Computed values

According to BEEF-vdW, Al1 As1 In2 P2 (#139) has a compression modulus of 70 GPa.

According to PET-OMat-S (machine-learned potential), Mg3 S2 Se1 Te1 Zn1 (#5) has a compression modulus of 48 GPa.

At the DFT (r2SCAN) level, Ca2 Ge3 La1 Pd1 Pt2 (#38) shows a compression modulus of 92 GPa.

According to optPBE-vdW, Hg2ZnSTe2 (I-4m2) has a compression modulus of 40 GPa.

According to SevenNet-l3i5 (machine-learned potential), HgGaAlSe3Te (P1) has a compression modulus of 28 GPa.

At the DFT (r2SCAN) level, MgLa2Zn3Al4 intermetallic (#115) shows a compression modulus of 70 GPa.

At the MACE-MPA-0 (machine-learned potential) level, hexagonal tungsten monocarbide shows a compression modulus of 496 GPa. In experiments on it, the bulk modulus is 384 GPa (WC-type (Bh), given as compressive modulus).

According to MACE-MPA-0 (machine-learned potential), CaB2O4 (I4/m) has a compression modulus of 65 GPa.